Within r²SCAN, La$_2$AuO$_4$ (Cmce, No. 64) is found to have a V$_{zz}$ at the La nucleus of 7.25 ×10²¹ V/m², an EFG asymmetry (La) of 0.91, an absolute value of eQV_zz/h at the lanthanum nucleus of 36.1 MHz and a La NQR frequency ν$_{NQR}$ (highest line) of 7.05 MHz.
Within r2SCAN+rVV10, C$_9$H$_{20}$Cl$_4$N$_4$O$_2$Si (P2$_1$, No. 4) is found to have a mean net atomic charge of N from Bader analysis of -0.85 e, a mean net atomic charge of H from Bader analysis of 0.09 e, a mean net atomic charge of Si from Bader analysis of 3.08 e, a mean net atomic charge of C from Bader analysis of 0.31 e, a mean net atomic charge of O from Bader analysis of -1.39 e and a mean net atomic charge of Cl from Bader analysis of -0.34 e.
Within r2SCAN+U, Mn$_2$SnF$_6$ (C2/m, No. 12) is found to have a theoretical energy gap of 3.2 eV.
Within r2SCAN+rVV10, C13H12Br2N4OZn (P-1) is found to have an occupation n_3d per Zn atom of 10, an occupied Zn 3d band centre relative to the VBM of -5.11 eV, an occupation n_2p per C atom of 2.6, an occupied C 2p band centre relative to the VBM of -5.39 eV, an occupation n_2p per O atom of 4.7 and an occupied O 2p band centre relative to the VBM of -3.45 eV.
Within r2SCAN+rVV10, LiTl$_2$BSe$_4$ (I$\bar{4}$, No. 82) is found to have an absolute value of eQV_zz/h at the boron nucleus of 0.078 MHz, a B NQR frequency ν$_{NQR}$ (highest line) of 0.039 MHz, a V$_{zz}$ at the Se nucleus of -25.7 ×10²¹ V/m² and an EFG asymmetry (Se) of 0.79.
Within r²SCAN, Li$_3$Pd (Fm$\bar{3}$m, No. 225) is found to have an occupation n_4d per Pd atom of 9.7 and an occupied Pd 4d band center relative to the Fermi level of -2.50 eV.
Within HSE, C$_{16}$H$_{20}$CoO$_{10}$ (P$\bar{1}$, No. 2) is found to have a theoretical energy gap of 3.6 eV.
Within r²SCAN, LiGeTaO$_5$ (P2$_1$/c, No. 14) is found to have an absolute value of eQV_zz/h at the germanium nucleus of 15.1 MHz, a Ge NQR frequency ν$_{NQR}$ (highest line) of 2.50 MHz, a V$_{zz}$ at the Ta nucleus of -10.6 ×10²¹ V/m², an EFG asymmetry (Ta) of 0.50, an absolute value of eQV_zz/h at the tantalum nucleus of 809 MHz and a Ta NQR frequency ν$_{NQR}$ (highest line) of 169 MHz.
CsRhF$_5$ (Imma, No. 74) was studied in HSE, where its largest sphere-integrated Rh moment magnitude equals 0.59 μ_B.
Within r²SCAN, YAu$_2$Zn$_2$Ga$_2$ (R$\bar{3}$m, No. 166) is found to have an unscreened plasma frequency of 5.58 eV, a root-mean-square Fermi velocity of 8.20 ×10⁵ m/s, a ρλ of 13.5 ×10⁻¹⁶ Ω m², a ħω_p,min of 4.58 eV, a ħω_p (max) of 6.02 eV and a best-axis ρλ of 11.7 ×10⁻¹⁶ Ω m².
Ca$_3$Pd$_4$Si$_2$ (C2/m, No. 12) was studied in r²SCAN, where its formation energy equals -0.8 eV/atom.
Within r2SCAN+rVV10, Cs2VAt5 (Fmm2) is found to have an occupation n_5p per Cs atom of 6.0, an occupied Cs 5p band centre relative to the VBM of -8.22 eV, an occupation n_3d per V atom of 3.6, an occupied V 3d band centre relative to the VBM of -1.37 eV, an occupation n_6p per At atom of 5.4 and an occupied At 6p band centre relative to the VBM of -1.80 eV.
Sc$_5$HfGa$_3$ (P6$_3$/mcm, No. 193) was studied in r²SCAN, where its absolute value of eQV_zz/h at the gallium nucleus equals 9.85 MHz and its Ga NQR frequency ν$_{NQR}$ (highest line) equals 4.97 MHz.
Within HSE, CaPdIO$_6$ (P$\bar{3}$1c, No. 163) is found to have a theoretical direct gap E$_g$^dir of 2.18 eV.
TiPd$_8$Al$_2$ (Immm, No. 71) was studied in r²SCAN, where its intensity reflection coefficient at 450 nm equals 63 %, its intensity reflection coefficient at 550 nm equals 61 %, its intensity reflection coefficient at 633 nm equals 62 % and its intensity reflection coefficient at 650 nm equals 62 %.
Ta$_4$V$_2$Au$_3$C$_3$ (C2/c, No. 15) was studied in r²SCAN, where its V$_{zz}$ at the V nucleus equals 1.33 ×10²¹ V/m², its EFG asymmetry (V) equals 0.19, its absolute value of eQV_zz/h at the vanadium nucleus equals 1.67 MHz and its V NQR frequency ν$_{NQR}$ (highest line) equals 0.357 MHz.
FrSn$_2$Cl$_5$ (I4/mcm, No. 140) was studied in r2SCAN+rVV10, where its mean net atomic charge of Fr from Bader analysis equals 0.89 e, its mean net atomic charge of Sn from Bader analysis equals 1.32 e and its mean net atomic charge of Cl from Bader analysis equals -0.71 e.
Mg$_3$Ag$_8$ (C2/m, No. 12) was studied in r²SCAN, where its hyperbolic spectral bandwidth Δ(ħω) equals 0.00 eV and its interband ε$_2$ averaged over 800–2500 nm equals 18.
Within r2SCAN+rVV10, BaGeSe$_2$ (Pmc2$_1$, No. 26) is found to have a stiffness matrix element C$_{11}$ of 59.8 GPa, a stiffness matrix element C$_{12}$ of 30.6 GPa, a stiffness matrix element C$_{13}$ of 22.3 GPa, a stiffness matrix element C$_{22}$ of 59.8 GPa, a stiffness matrix element C$_{23}$ of 25.8 GPa and a stiffness matrix element C$_{33}$ of 75.5 GPa.
Within r²SCAN, V$_2$Mn$_2$Co$_2$GeSi (P$\bar{4}$m2, No. 115) is found to have a magnetic polarization J of 0.25 T and a degree of spin polarisation at the Fermi energy of 100 %.
Within r²SCAN, Hf$_2$CuGa$_2$ (C2/m, No. 12) is found to have an occupation n_4p per Ga atom of 2.6 and an occupied Ga 4p band center relative to the Fermi level of -2.90 eV.
Sr$_2$SiO$_4$ (Fddd, No. 70) was studied in HSE, where its theoretical energy gap equals 5.7 eV.
Within r²SCAN, MgHf$_2$N$_3$ (Pnma, No. 62) is found to have a formation energy of -1.8 eV/atom.
Within r²SCAN, Ti$_2$Pd$_9$Au (P4/mmm, No. 123) is found to have a density of states at the Fermi level with spin-orbit coupling of 0.47 per eV per atom.